reduced-density amorphous InGaZnO4 (ρ = 5.24 g cm⁻³), 24 Ga atoms, melt-quench model no. 7, without defects / LAK on r²SCAN geometries (remark: such values missed their lab check; a learned potential made the glass) / mean absolute C_Q(⁷¹Ga) (all sites): 17.5 MHz / average magnitude of C_Q(⁷¹Ga) for the 22 Ga atoms bonded to 4 O: 17.6 MHz